Yb₂CN₂Cl₂ in C2/m, monoclinic | HLE17 | electron effective mass m*: 1.38 m_0
Hg₂Zn₅Se₇ in R3m, rhombohedral | r²SCAN | electron effective mass m*: 0.07 m_0
C₂H₉N₁₁O₈ in C2/c, monoclinic | r2SCAN+D3(BJ) (remark: doubtful) | electron effective mass m*: 5.63 m_0
C₆H₂Cl₂O₄ in P2₁/c, monoclinic, at 1.5 GPa | HSE06+D3(BJ) | electron effective mass m*: 2.72 m_0